r2SCAN with HSE06 band edges run on AgPtO2 (P2/m), interstitial H, in equilibrium with the phases into which the crystal would decompose (remark: further charges may be stable) finished: formation energy with the Fermi level at midgap = 1.17 eV
hybrid DFT (HSE06) run on ordered In0.5Al0.5Sb (P-4m2, tetragonal), (100) surface plane, InSb termination above AlSb, from the bulk band edges finished: E_vac − E_CBM = 3.67 eV
DFT (r2SCAN) run on Co2Fe0.75Mn0.25Al (Fm-3m), random alloy finished: average nearest-neighbor distance d(Co–Fe) = 2.44 Å, average nearest-neighbor distance d(Co–Mn) = 2.47 Å
r2SCAN+rVV10 run on CePuCl5 (P2_1/m, monoclinic) finished: net magnetization = 0.43 T
DFT (r2SCAN) run on LaIr2GaP (P4/nmm), (100) surface, ending in LaIr2GaP over LaIr2GaP finished: mean of the two principal surface stresses (tension positive) = 3.0 N/m
DFT (r2SCAN) run on YBiV2O8 (I-4m2, tetragonal), neutral O monovacancy, site 8i at 0.18 0 0.67, O-rich finished: formation energy before geometry optimization = 5.49 eV, ΔM_tot = 0.0 μB
hybrid DFT (HSE06) run on BiInTeS2 (P2_1/m, monoclinic), S antisite on the Te site (remark: further charges may be stable) finished: E(+2/0) - E_VBM = 0.46 eV, E_CBM - E(+2/0) = 1.15 eV
r2SCAN with HSE06 band edges run on CaTe2O5 (P2_1/c, monoclinic), C atom occupying an O lattice site, site 4e at 0.48 0.61 0.09 (remark: further charges may be stable) finished: E(0/-1) - E_VBM = 3.23 eV, E_CBM - E(0/-1) = 1.49 eV, E(-1/-2) - E_VBM = 3.40 eV, E_CBM - E(-1/-2) = 1.32 eV
hybrid DFT (HSE06) run on Ba5Nb4O15 (P-3m1, trigonal), (01-11) surface plane, BaO2 termination above O, from the bulk band edges finished: ionisation energy = 6.65 eV
r2SCAN+rVV10 run on BiSbO3 (Pnnm, orthorhombic), (100) surface plane, Bi termination above Sb finished: vertical relaxation of surface bismuth (negative towards the centre of the slab) = 0.00 Å
r2SCAN with HSE06 band edges run on Na8GeAs4 (Fd-3m, cubic), As interstitial finished: E(+1/0) - E_VBM = 0.57 eV, E_CBM - E(+1/0) = 0.14 eV
r2SCAN+rVV10 with HSE06 band edges run on BiInTe2 (R3m), In vacancy, in the growth that favours it most (remark: The perfect crystal gains by a distortion that a defect or a carrier set off in another calculation, so it is probably unstable at 0 K, and these numbers are for the undistorted form; Its formation energy is below zero at every Fermi level, so either the crystal takes up this defect in bulk, or a competing phase that would limit it isn't listed) finished: charge-state 0 formation energy (EF at the VB maximum) = -0.56 eV, charge-state -1 formation energy (EF at the VB maximum) = -0.56 eV